Simulation summary

* Mg-Rh-Ga compound MgRh$_6$Ga$_5$ (Immm): r2SCAN volume 13.6 Å³ per atom
* V-Mn-Ga compound V$_2$Mn$_3$Ga$_3$ (Immm): r2SCAN permittivity at 633 nm (ε1) 10, permittivity at 633 nm (ε2) 25
* LaYCu4Sn4 (P4mm): r2SCAN electrons per atom (filled shells, La 5d) 2.3, band centre from the Fermi level (filled shells, La 5d) -2.35 eV, electrons per atom (filled shells, La 4f) 0.2, band centre from the Fermi level (filled shells, La 4f) -1.58 eV, electrons per atom (filled shells, Y 4d) 2.1, band centre from the Fermi level (filled shells, Y 4d) -2.23 eV
* Rb2YPuO6 (Fm-3m): r2SCAN electron effective mass 13.00 electron masses
* nickel titanium sulfide NiTi$_3$S$_6$ (R$\bar{3}$): r2SCAN log moment slope with log volume 4.01, hydrostatic bulk modulus 67.1 GPa
* Sc2TiO5 (Cmc21): r2SCAN bulk modulus 173 GPa
* Br1 Ge1 Te1 (C2/m): r2SCAN+rVV10 mean Bader charge (Ge) 0.56 e, mean Bader charge (Te) -0.05 e, mean Bader charge (Br) -0.51 e
* cobalt iron sulfide CoFeS$_3$ (Cmc2$_1$): r2SCAN plasma frequency 1.57 eV, rms Fermi velocity 2.26 ×10⁵ m/s, resistivity times mean free path 49.4 ×10⁻¹⁶ Ω m², lowest plasma frequency 0.42 eV, highest plasma frequency 2.15 eV, resistivity times mean free path along best axis 29.7 ×10⁻¹⁶ Ω m²